First-principles data

| Formula | Space group | Case | Theory | 50% thermal conductivity accumulation frequency [cm⁻¹] | 90% thermal conductivity accumulation frequency [cm⁻¹] |
|---|---|---|---|---|---|
| rhombohedral magnesium indium tantalum oxide Mg2InTaO6 | R3 | temp. 600 K | r2SCAN meta-GGA | 65 | 130 |
| MgTe | P63/m | at 300 K | r2SCAN+rVV10 | 28 | 95 |
| tetragonal GaAs (gallium monoarsenide) | P42/mnm | temp. 300 K | r2SCAN+rVV10 | 56 | 119 |
| tetragonal tin niobium molybdenum oxide SnNbMoO6 | P42nm | temp. 600 K | r2SCAN+U | 78 | 216 |
| Y2O2(O2) | C2/m | at 600 K | r2SCAN meta-GGA | 91 | 214 |
| MgGa2Te4 | I-42m | at 600 K | r2SCAN+rVV10 | 37 | 73 |
| BaCaMgP2 | Cmc21 | at 600 K | r2SCAN+rVV10 | 48 | 201 |
| cubic mercury zinc sulfide HgZn3S4 | P-43m | temp. 300 K | r2SCAN meta-GGA | 68 | 135 |
| rhombohedral calcium bismuth selenide CaBi2Se4 | R-3m | temp. 300 K | r2SCAN+rVV10 | 35 | 93 |
| orthorhombic cesium dysprosium zinc telluride CsDyZnTe3 | Cmcm | temp. 300 K | r2SCAN+rVV10 | 33 | 81 |
| monoclinic Sr2ZnAsN | P21/m | temp. 300 K | r2SCAN meta-GGA | 56 | 122 |
| rhombohedral lithium molybdenum oxide LiMoO2 | R-3m | temp. 600 K | r2SCAN+U | 123 | 467 |